Calculated properties

Compound; Space group; Theory; Result
Mn4Zr3HfSi4; Pm; DFT (r2SCAN); "crystal density 6.75 g/cm^3; energy relative to competing phases 1 meV per atom; cohesive energy (E_coh) 5.34 eV/atom; total density of states (TDOS) at EF 0.24 per eV per atom"
AgBa6S5; P-3m1; DFT (PBEsol); "crystal density 4.64 g/cm^3; energy relative to competing phases 55 meV per atom; total density of states (TDOS) at EF 0.45 per eV per atom"